{"formula": "amorphous InGaZnO4", "case": "O atom (bonded to 1 In and 2 Ga; 3.41 Å from the defect) at an O vacancy holding one H (charge +1; as H on metal; the missing O was bonded to 1 In and 2 Zn; nearest metals Zn at 2.0 Å, In at 2.1 Å, Zn at 2.3 Å, Ga at 2.8 Å and Ga at 3.0 Å)", "xc": "r2SCAN", "remark": "such values missed their lab check; a learned potential made the glass", "¹⁷O QCC (C_Q) [MHz]": 5.51, "η (EFG)": 0.74}